the Σ51 (117)[1-10] symmetric tilt grain boundary in bcc Mo / r2SCAN meta-GGA / minimum Mo-Mo distance: 2.58 Å
(411) twin boundary in C11b MoSi2 / r2SCAN meta-GGA / minimum Mo-Mo distance: 2.72 Å / minimum Mo-Si internuclear distance: 2.45 Å / minimum Si-Si distance: 2.25 Å